Calculated properties

At the r2SCAN meta-GGA level, the Mg_Hf-H_i complex in monoclinic hafnium oxide [P21/c] (charge -1, C1 symmetry, local vibrational mode: the 3rd highest of 3, a bend or wag of H across its bond to O) (remark: may lie within the host's longitudinal optical band) shows a fractional contribution of the defect's hydrogen atom to the kinetic energy of the mode of 0.48, a squared amplitude of the normalized mass-weighted eigenvector on a nearby O atom (larger value of 2 such atoms) of 0.21, a fraction of the mode's kinetic energy on a nearby O atom (smaller contribution of 2 such atoms) of 0.10 and a squared amplitude of the normalised mass-weighted eigenvector on one O atom at a distance of 0.99 Å from the defect H of 0.06.

According to r2SCAN meta-GGA, the Li_Ga-Sn_Ga complex in wurtzite gallium nitride [P63mc] (charge 0, C1 symmetry, local vibrational mode: the 2nd highest of 5, mainly a stretch of N-Li, in a phonon gap) has a squared amplitude of the normalised mass-weighted eigenvector on one N atom at a distance of 2.19 Å from the defect Li of 0.57, a fractional contribution of the defect's lithium atom to the kinetic energy of the mode of 0.14 and a squared amplitude of the normalised mass-weighted eigenvector on one N atom at a distance of 1.97 Å from the defect Li of 0.07.

At the r2SCAN meta-GGA level, C on Si's site next to Ti on Si's site in 4H-SiC [P63mc] (4H polytype, charge 0, C1 symmetry, local vibrational mode: the highest of 5 found about its light atoms, mostly of atoms other than the defect's C, in a phonon gap) (remark: the defect has a further local mode, which wasn't calculated) shows a fraction of the mode's kinetic energy on a nearby C atom (smaller contribution of 2 such atoms) of 0.02.

At the r2SCAN meta-GGA level, the C_O-H_i complex in alpha-quartz silica [P3221] (charge +1, C1 symmetry, local vibrational mode: the only one, mainly a stretch of C-H) shows a fractional contribution of the defect's hydrogen atom to the kinetic energy of the mode of 0.93, a fractional contribution of the defect's carbon atom to the kinetic energy of the mode of 0.07 and a tilt of the defect H atom's oscillation direction away from the c-axis of 71 deg.

According to r2SCAN meta-GGA, the C_i-H_i complex in diamond cubic silicon [Fd-3m] (charge 0, C1 symmetry, local vibrational mode: the 6th highest of 7) has a fraction of the mode's kinetic energy on a nearby Si atom (3rd largest contribution among 3 such atoms) of 0.03.

According to r2SCAN meta-GGA, the Si_N-Ti_Si complex in β-silicon nitride (charge +3, Cs symmetry, local vibrational mode: the 2nd highest of 4, mostly of atoms other than the defect's Si, in a phonon gap) has a fraction of the mode's kinetic energy on an N atom 1.73 Å from the defect's Si (larger fraction of 2 such atoms) of 0.21, a fraction of the mode's kinetic energy on an N atom 1.73 Å from the defect's Si (smaller fraction of 2 such atoms) of 0.14, a squared amplitude of the normalized mass-weighted eigenvector on a nearby N atom (larger value of 2 such atoms) of 0.13, a fraction of the mode's kinetic energy on a nearby N atom (smaller contribution of 2 such atoms) of 0.03 and a fractional contribution of the defect's silicon atom to the kinetic energy of the mode of 0.03.